[r²SCAN+U] MnAs2O4 in I-4: largest atomic moment = 4.10 μB, magnetisation = 0.00 T, lead of parallel spins over the best other order = -33 meV per magnetic atom
[DFT-r2SCAN] Sr2Fe5O10 in P1: largest atomic moment = 3.79 μB, magnetisation = 0.30 T, size of the spin polarisation at Fermi level = 16 %, lead of parallel spins over the best other order = -341 meV per magnetic atom
[DFT-r2SCAN] Zr4CoP in P4/mcc: density = 6.78 g/cm³, energy above competing phases = 117 meV/atom, cohesive energy = 5.76 eV/atom, states at Fermi level = 0.88 per eV per atom
[constrained RPA (on PBEsol's bands without spin)] Li2GaCrO4 in P2/c: repulsion U in the frontier d bands by constrained RPA = 4.0 eV, Hund's coupling J in the frontier d bands by constrained RPA = 0.47 eV, ratio U/W of the frontier d bands by constrained RPA = 3.90, ratio of the cost of moving an electron between two ions to its orbitals' spread by hopping = 4.22
[r²SCAN0] SrBeF4 in I41/amd: formation energy = -3.99 eV per atom
[r²SCAN+rVV10] ReBr4 in Cmmm: formation energy = -0.34 eV per atom
[DFT-r2SCAN] LiBe2P2N5 in Cmc21: formation energy = -1.06 eV per atom
[DFT-r2SCAN] KAu4Ga in Cmcm: magnetic moment = 0.00 μB per atom
[r²SCAN+U] BaGdMo2O6 in P21: formation energy = -2.73 eV per atom
[r²SCAN+rVV10] CsEuCl3 in Pm-3m: volume = 34.8 Å³ per atom
[r²SCAN+rVV10] AtIBr in P-1: computed least direct gap = 1.36 eV
[HSEsol] rhombohedral CsGeCl3 in R3m: formation energy = -1.43 eV per atom